IrIn2, (110)-cut slab, about 9 Å thick, with Zn for the outermost In
functional: PBEsol
remark: doubtful
DOS near E_F (about ±0.2 eV): 0.507 states/eV per atom

TiVC2, (11-20)-cut slab, about 7 Å thick (on the ordered crystal's own axes), with W for the outermost V
functional: HSE06
DOS near E_F (about ±0.2 eV): 0.412 states/eV per atom

Sc4GaGeC2 [P-6m2, #187]
functional: r2SCAN
DOS near E_F (about ±0.2 eV): 0.317 states/eV per atom

Au8AgZn6, (0001)-cut slab, about 11 Å thick (on the ordered crystal's own axes), with Pd for the outermost Au
functional: PBEsol
remark: doubtful
DOS near E_F (about ±0.2 eV): 0.368 states/eV per atom

Y5PdCu4(110) [P4/mmm, #123], 7.3 Å film
functional: HSE06
DOS near E_F (about ±0.2 eV): 0.653 states/eV per atom

RuIr3(110) [P4/mmm, #123], 3.8 Å film
functional: HISS
DOS near E_F (about ±0.2 eV): 1.083 states/eV per atom

Pt4Pd4Bi [I4/mmm]
functional: PBEsol
DOS near E_F (about ±0.2 eV): 1.018 states/eV per atom

Ag5Cu4 [Fmmm, #69]
functional: r2SCAN
DOS near E_F (about ±0.2 eV): 0.270 states/eV per atom

Ti5PdSb2(100) [I4/mcm, #140], 10.4 Å film
functional: HSE06
DOS near E_F (about ±0.2 eV): 0.734 states/eV per atom

NbRuNiAl(110) [F-43m, #216], 10.7 Å film
functional: SG4
DOS near E_F (about ±0.2 eV): 0.887 states/eV per atom

SrZn3(100) [Pmmn, #59], 10.7 Å film
functional: r²SCAN+SOC
DOS near E_F (about ±0.2 eV): 0.472 states/eV per atom

ScMnSi(100) [P4/nmm, #129], 3.7 Å film
functional: PBEsol
DOS near E_F (about ±0.2 eV): 0.642 states/eV per atom
DOS spin polarization near E_F: -46.61 %
maximum spin magnetic moment on a single atom: 1.939 μ_B

V2AlN [P63/mmc], (11-20) surface, 4.3 Å film
functional: HSE06
DOS near E_F (about ±0.2 eV): 0.143 states/eV per atom

HfTiAg2 [P4mm], (110) surface, 9.4 Å film
functional: r2SCAN
DOS near E_F (about ±0.2 eV): 0.761 states/eV per atom

W2MoCo3(110) [Pmm2, #25], 8.5 Å film
functional: HSE06
DOS near E_F (about ±0.2 eV): 0.766 states/eV per atom

V7Cr(100) [I4/mmm, #139], 8.3 Å film
functional: r2SCAN
DOS near E_F (about ±0.2 eV): 1.404 states/eV per atom